When MnFePd3Ni3 in Pmmm (at 1.5 GPa) is calculated with CHGNet 0.3.0 (machine-learned potential), the atomic volume is 12.9 Å3/atom.

When hexagonal boron nitride (uniaxial [11̄00] strain of -0.8%) is calculated with LDA, the strain energy is 1.517 meV per atom and the σ (uniaxial, tension positive) is -6.941 GPa.

We ran optB88-vdW on trigonal Pt₄S₃Se₅ in P3m1, trigonal and found that its lowest zone-centre optic mode frequency (negative when imaginary) is 23.67 cm^-1.

When orthorhombic WOS in Cmmm, orthorhombic is calculated with PW91, the density of electronic states g(E) within roughly 0.2 eV on either side of the Fermi level is 0.377 states/eV per atom.